At the r²SCAN level, Fe2RuIr9 [P4/mmm] shows a mean Bader basin volume V_Bader of Fe of 9.1 Å³, a mean Bader basin volume V_Bader of Ru of 12.2 Å³ and a mean Bader basin volume V_Bader of Ir of 15.1 Å³.
According to r2SCAN+U, Fe3V(PO4)6 [R3] has a mean Bader basin volume V_Bader of Fe of 7.2 Å³, a mean Bader basin volume V_Bader of V of 6.1 Å³, a mean Bader basin volume V_Bader of P of 2.8 Å³ and a mean Bader basin volume V_Bader of O of 15.9 Å³.
At the r²SCAN level, Ba7In4 [P-6m2] shows a mean Bader basin volume V_Bader of Ba of 38.5 Å³ and a mean Bader basin volume V_Bader of In of 57.6 Å³.
According to r²SCAN, MnCo3Ga2 [Cmmm] has a mean Bader basin volume V_Bader of Mn of 10.5 Å³, a mean Bader basin volume V_Bader of Co of 12.2 Å³ and a mean Bader basin volume V_Bader of Ga of 11.8 Å³.
At the r²SCAN level, Ca3Ce2HfN6 [C2/m] shows a mean Bader basin volume V_Bader of Ca of 12.3 Å³, a mean Bader basin volume V_Bader of Ce of 16.3 Å³, a mean Bader basin volume V_Bader of Hf of 11.2 Å³ and a mean Bader basin volume V_Bader of N of 16.0 Å³.
According to r2SCAN+U, Ra2UZrO6 [Fm-3m] has a mean Bader basin volume V_Bader of Ra of 26.5 Å³, a mean Bader basin volume V_Bader of U of 16.3 Å³, a mean Bader basin volume V_Bader of Zr of 10.0 Å³ and a mean Bader basin volume V_Bader of O of 14.6 Å³.
According to r²SCAN, Mg5Rh4Ag [P4/mmm] has a mean Bader basin volume V_Bader of Mg of 5.3 Å³, a mean Bader basin volume V_Bader of Rh of 25.2 Å³ and a mean Bader basin volume V_Bader of Ag of 25.9 Å³.
According to r2SCAN+rVV10, CsK2Na3Br6 [C2/m] has a mean Bader basin volume V_Bader of Cs of 37.0 Å³, a mean Bader basin volume V_Bader of K of 22.2 Å³, a mean Bader basin volume V_Bader of Na of 10.1 Å³ and a mean Bader basin volume V_Bader of Br of 45.2 Å³.
At the r²SCAN level, Ni2SbAs [Pbcm] shows a mean Bader basin volume V_Bader of Ni of 11.8 Å³, a mean Bader basin volume V_Bader of Sb of 20.8 Å³ and a mean Bader basin volume V_Bader of As of 18.0 Å³.
At the r2SCAN+rVV10 level, Cs3Hg2Cl2F5 [I4/mmm] shows a mean Bader basin volume V_Bader of Cs of 33.2 Å³, a mean Bader basin volume V_Bader of Hg of 17.9 Å³, a mean Bader basin volume V_Bader of Cl of 32.8 Å³ and a mean Bader basin volume V_Bader of F of 14.7 Å³.
At the r2SCAN+rVV10 level, Pb3HgO3 [R-3] shows a mean Bader basin volume V_Bader of Pb of 26.8 Å³, a mean Bader basin volume V_Bader of Hg of 37.7 Å³ and a mean Bader basin volume V_Bader of O of 14.9 Å³.
At the r²SCAN level, YFe5 [F-43m] shows a mean Bader basin volume V_Bader of Y of 13.7 Å³ and a mean Bader basin volume V_Bader of Fe of 14.6 Å³.